gaseous HfCl3(NiPr2)
functional: PBE0-D3(BJ)
minimum Hf-Cl distance from the central atom to a ligand: 2.325 Å
longest hafnium-chlorine distance from centre to ligand: 2.341 Å
distance from the central Hf to the ligand N atom: 1.965 Å
partial charge on the central Hf from IAO population analysis: 1.23 e
Bader partial charge on the Hf centre: 2.41 e